First-principles data

| Formula | Symmetry | Case | Method | Remark | Result | lab value |
|---|---|---|---|---|---|---|
| orthorhombic Cs<sub>2</sub>NiAs<sub>2</sub> | Cmcm, #63 | - | r²SCAN | - | bulk modulus B<sub>0</sub> 20 GPa | - |
| hexagonal ScBe<sub>5</sub> | P6/mmm, #191 | - | r²SCAN | - | mass density 2.39 g/cc; formation energy with respect to competing phases -36 meV atom⁻¹; cohesive energy (E<sub>coh</sub>) 4.05 eV atom⁻¹; DOS at the Fermi level 0.24 per eV per atom | density = 2.381 g/cm³ (X-ray density) |
| Ba3Al3N5 | P-1 | (10-1) surface | r²SCAN | - | ionization potential (IP) 2.0 eV | - |
| Rh₃DySi₂ | P6/mmm | neutral point defect V(Rh) | r²SCAN | 4f moments left out | vacancy-induced Δμ<sub>tot</sub> 0.00 μB | - |